DFT results

barium yttrium oxide (Ba2Y2O5) (C2/m) by PET-OMAD-S (machine-learned potential) => B0 105 GPa
intermetallic ScPtAg (I4mm) by PET-OMat-S (machine-learned potential) => B0 107 GPa
intermetallic ScTaGa (P4/nmm) by SevenNet-l3i5 (machine-learned potential) => B0 74 GPa
intermetallic Mg3Ag2In (P4/mmm) by SG4 => B0 61 GPa